Simulation summary

GaN, Mn–F defect pair (Mn_Ga–Fᵢ), charge +1, spin 1, about Cs symmetry, nucleus: Ga with 4 N at 1.93 to 2.02 Å, 3.23 Å from the atom with the most spin
functional: PBEsol on HSE06 geometries
remark: may be spin-contaminated
quadrupole coupling eQVzz/h of ⁶⁹Ga: 20.3 MHz
net spin on the atom (in its Voronoi cell): 0.011 electrons